Within DFT (LDA), In5AlAs2P2Sb2 (Pm) is found to have a calculated band gap of 0.00 eV. Within hybrid DFT (HSE06), the (110) surface of MgAu2Bi (P4/mmm) (4.8 Å film) is found to have a calculated band gap of 0.00 eV. Within r2SCAN+rVV10, the CoNi3Cu4 (11-20) surface (#160) (6.2 Å slab) is found to have a calculated band gap of 0.00 eV. Tl2HgSiTe4 (#121) was studied in HISS, where its calculated band gap equals 0.82 eV.